{"compound": "wurtzite ZnO", "space_group": "P6_3mc", "system": "N_O-Cu_Zn complex, charge +2, spin 1, about Cs symmetry, nucleus: Zn with 3 O at 1.95 Å and 1 N at 2.13 Å, 2.13 Å from the atom with the most spin", "method": "PBEsol on HSE06 geometries", "⁶⁷Zn quadrupolar coupling constant CQ [MHz]": 32.6, "spin density integrated over the atom's Voronoi cell [electrons]": 0.044}
{"compound": "InGaZnO4", "space_group": "P2/m", "system": "F_i, Ga and Zn ordered in rows, charge +2, spin 3/2, about Cs symmetry, nucleus: Zn with 5 O at 1.95 to 2.24 Å, 4.98 Å from the atom with the most spin, mean of 2 alike", "method": "HSE", "⁶⁷Zn quadrupolar coupling constant CQ [MHz]": -7.37, "EFG asymmetry parameter η": 0.35, "spin density integrated over the atom's Voronoi cell [electrons]": 0.001, "s-projected spin magnetization within the atom's PAW sphere [electrons]": -0.006, "p-orbital spin population in the atom's PAW sphere [electrons]": -0.007, "d-orbital spin population in the atom's PAW sphere [electrons]": 0.015}
{"compound": "diamond cubic Si", "system": "V_Si-Zn_Si complex, charge -1, spin 1/2, about Cs symmetry, nucleus: Zn with 6 Si at 2.72 to 2.78 Å, part of the defect, 2.78 Å from the atom with the most spin", "method": "HSE", "⁶⁷Zn quadrupolar coupling constant CQ [MHz]": -4.07, "EFG asymmetry parameter η": 0.33, "spin density integrated over the atom's Voronoi cell [electrons]": 0.004, "s-projected spin magnetization within the atom's PAW sphere [electrons]": -0.011, "p-orbital spin population in the atom's PAW sphere [electrons]": -0.011, "d-orbital spin population in the atom's PAW sphere [electrons]": 0.022}